IrPtCu2Al2 (space group Fmm2) by PET-OMAD-S (machine-learned potential) -> formation energy -0.15 eV atom⁻¹
WPo3Se8 (space group R-3m) by rev-vdW-DF2 -> formation energy -0.07 eV atom⁻¹